DFT results

- CaHfO3 (Pm-3m), with the lattice vectors of CaTiO3: rev-vdW-DF2 orientationally averaged effective hole mass (harmonic average) 1.094 m_0
- Ni3Si (Pm-3m), +2% biaxial strain in the (001) plane: DFT (PBEsol) theoretical density 8.029 g/cc, mean nearest-neighbour distance 2.447 angstrom, shortest Ni nearest-neighbour distance 2.447 angstrom, maximum distance from Ni to its first-shell neighbors 2.496 angstrom, relative change in the (001) interplanar spacing -2.100 % [measured: unstrained Ni3Si (Pm-3m): density 7.91 g/cm³ (X-ray)]
- GeSiN2O (P2_1), (100) plane strained biaxially by -3%: DFT (PBEsol) electron effective mass m* 0.53 m_0
- LiInO2 (R-3m), -0.75% uniaxial strain along [0001]: DFT (PBEsol) strain-induced change in total energy 0.351 meV/atom, uniaxial tensile stress (negative in compression) -0.998 GPa
- Ca2ZnN2 (I4/mmm): LDA (VWN) orientationally averaged effective hole mass (harmonic average) 0.766 m_0
- PbCdSeTe (R3m): DFT (PBEsol) heat of formation -0.4 eV atom⁻¹
- NbWMo2S8 (P3m1): GFN1-xTB (tight binding) density of states N(E) averaged over approximately EF ± 0.4 eV 0.235 states/eV per atom
- CoCuAl2 (Fm-3m): DFT (PBE) elastic tensor component C44 109.9 GPa, polycrystalline Poisson's ratio ν (Hill average) 0.313, longitudinal wave speed cL in a polycrystal 6.286 km/s, polycrystalline shear wave velocity 3.278 km/s, Debye temperature from elastic wave velocities 471.3 K
- Rb4SeS4 (P-43m): DFT (PBE) static εr 17
- Ga5Al3As2Sb6 (Pm), +2.4% uniaxial strain along [010], other dimensions held: DFT (PBE) (remark: doubtful: so small a gap may close between the k-points) theoretical E_gap 0.0 eV
- Ga5AlN6 (R3): MACE-MPA-0 (machine-learned potential) elastic tensor component C44 84.76 GPa, polycrystalline Poisson's ratio ν (Hill average) 0.234, Vickers hardness predicted by an empirical model 15.50 GPa, longitudinal wave speed cL in a polycrystal 7.315 km/s, polycrystalline shear wave velocity 4.312 km/s, Debye temperature from elastic wave velocities 629.8 K
- InGa2AlO6 (Cm), +3% uniaxial strain along [010]: r2SCAN meta-GGA (remark: doubtful) orientationally averaged effective hole mass (harmonic average) 2.958 m_0
- Li2TaNbO6 (C2), (100) plane strained biaxially by -0.5%: SevenNet-l3i5 (machine-learned potential) strain-induced change in total energy 0.237 meV/atom, mean in-plane normal stress in the tension-positive convention -0.603 GPa
- LaAgO2 (P-6m2): RPBE (remark: doubtful: it includes the strain energy of another functional's geometry) heat of formation -1.8 eV atom⁻¹
- ordered W0.375Mo0.625 (Cmm2), +1.2% uniaxial strain parallel to [100]: PET-OMat-S (machine-learned potential) cell volume per atom 16 Å³ per atom
- CuAu-I ordered In0.5Ga0.5As (P-4m2): PET-OMAD-S (machine-learned potential) arithmetic mean of the Voigt and Reuss shear moduli 28.84 GPa, Hill-averaged Young's modulus 74.16 GPa, relative energy vs. the P3m1 polymorph -11.89 meV/atom, polycrystalline Poisson's ratio ν (Hill average) 0.286, Vickers hardness predicted by an empirical model 4.354 GPa, longitudinal wave speed cL in a polycrystal 4.196 km/s